First-principles data

With B2GP-PLYP-D3(BJ)//ωB97X-D3(BJ), we obtain for the gas-phase dissociative electron attachment e⁻ + W(CO)5(NCMe) → W(CO)4(NCMe)⁻ + CO (NCMe: acetonitrile) (remark: not checked against measurements) a reaction threshold energy from thermochemistry at 0 K of 0.66 eV. With ωB97M-V//ωB97X-D3(BJ), we obtain for the Ni(CO)⁺ + PF3 + 2e⁻ channel in electron ionization of gas-phase Ni(CO)(PF3) (remark: not checked against measurements; far from the other functionals) a reaction threshold energy from thermochemistry at 0 K of 8.64 eV. Calculations on the gas-phase dissociative ionization e⁻ + InH(OH) → In(OH) + H⁺ + 2 e⁻ with r²SCAN-D4//ωB97X-D3(BJ) (remark: not checked against measurements) yield a reaction threshold energy from thermochemistry at 0 K of 14.63 eV. Calculations on the gas-phase dissociative electron attachment e⁻ + ZnEt(iBu) → Zn(iBu)⁻ + C2H5 with ωB97M-V//ωB97X-D3(BJ) (remark: not checked against measurements) yield a reaction threshold energy from thermochemistry at 0 K of 2.06 eV. Calculations on the gas-phase ion-pair formation e⁻ + AlMe2(dmp) → AlMe2⁻ + dmp⁺ (rearranged) + e⁻ (dmp: 3-dimethylaminopropyl) with r²SCAN-D4//ωB97X-D3(BJ) (remark: not checked against measurements) yield a reaction threshold energy from thermochemistry at 0 K of 8.49 eV. Calculations on the gas-phase dissociative ionization e⁻ + Te(vinyl)Cl → Te(vinyl)⁺ + Cl + 2 e⁻ with B2GP-PLYP-D3(BJ)//ωB97X-D3(BJ) (remark: not checked against measurements) yield a reaction threshold energy from thermochemistry at 0 K of 10.75 eV. With r²SCAN-D4//ωB97X-D3(BJ), we obtain for the gas-phase ion-pair formation e⁻ + Zr(NMe2)(OH)2 → Zr(OH)2⁺ + NMe2⁻ + e⁻ (remark: not checked against measurements) a reaction threshold energy from thermochemistry at 0 K of 9.57 eV. Calculations on the gas-phase dissociative electron attachment e⁻ + TaCl3(NMe2) → TaCl3⁻ + NMe2 with B2GP-PLYP-D3(BJ)//ωB97X-D3(BJ) (remark: not checked against measurements; a ground state's spin is unsure) yield a reaction threshold energy from thermochemistry at 0 K of 2.71 eV. With CCSD(T)//ωB97X-D3(BJ), we obtain for the H2O⁺ + B + 2e⁻ fragmentation channel of gas-phase B(OH2) under electron ionization (remark: not checked against measurements; the neutral has a lower form) a reaction threshold energy from thermochemistry at 0 K of 12.68 eV. With r²SCAN-D4//ωB97X-D3(BJ), we obtain for electron-induced heterolytic cleavage of gas-phase Ta(NH2) into the Ta cation and the NH2 anion (remark: not checked against measurements; an atom's spin-orbit lowering may be too small) a reaction threshold energy from thermochemistry at 0 K of 10.84 eV. Calculations on the gas-phase dissociative ionization e⁻ + Pb(OH) → Pb⁺ + OH + 2 e⁻ with r²SCAN-D4//ωB97X-D3(BJ) (remark: not checked against measurements) yield a reaction threshold energy from thermochemistry at 0 K of 9.95 eV. Calculations on the gas-phase dissociative ionization e⁻ + MeNH2 → CH2NH2 + H⁺ + 2 e⁻ (parent molecule: methylamine) with B2GP-PLYP-D3(BJ)//ωB97X-D3(BJ) (remark: this method's mean absolute error is over its lab check's limit) yield a reaction threshold energy from thermochemistry at 0 K of 17.40 eV.